Computed values

adsorbed Si2H6 reacting with adsorbed Cl to give adsorbed SiH3SiH2 plus adsorbed HCl on the Si-terminated (110) surface of Mo3Si precovered with 8.9 Cl per nm² (1.35 nm² cell) was studied in rev-vdW-DF2 (remark: this method missed its lab check on clean surfaces' barriers; the layer rearranges into a higher form than its reference, and a lower one may exist; the barrier may be too high, as the path starts above the reactants' lowest state; the surface itself rearranges), where its reverse barrier referenced to the products adsorbed separately equals 1.18 eV.

the reaction Ru(C6H6)(chd)* → Ru(cyclo[CCHCHCHCHCH])(chd)* + H* on Ru(0001) precovered with 2.5 CN per nm² (1.59 nm² cell, chd: 1,3-cyclohexadiene) was studied in RPBE//rev-vdW-DF2 (remark: an adsorbate's ring lies on the surface, and has nearly left its metal), where its reverse barrier referenced to the products adsorbed separately equals 2.55 eV.

Within RPBE//rev-vdW-DF2, the reaction SiH2Cl2* → SiHCl2* + H* on Si-terminated TaSi2(10-12) precovered with 11.8 Si per nm² (1.53 nm² cell) is found to have a reverse barrier referenced to the products adsorbed separately of 2.08 eV and a transition-state energy referenced to the vapour-phase reactant of 1.14 eV.

Within RPBE//rev-vdW-DF2, the reaction HI* → H* + I* on Rh(111) precovered with 1.9 acac per nm² (1.57 nm² cell, acac: acetylacetonate) (remark: the saddle is mainly another motion than the bond's breaking) is found to have a reverse barrier referenced to the products adsorbed separately of 1.87 eV.